First-principles data

formula & symmetry & theory & theoretical energy band gap [eV] & experiment \\
\hline
C4H5N3O2 & P1 & HSE06+D3 & 3.39 & - \\
CrVO4-type aluminum phosphate & - & SCAN & 6.10 & AlPO4 (phase not stated): optical gap 8.1 eV \\
cobalt disilicide (CoSi2) & I4/mcm & HSE & 0.00 & - \\
CrRuV6 & P4/mmm & r²SCAN & 0.00 & - \\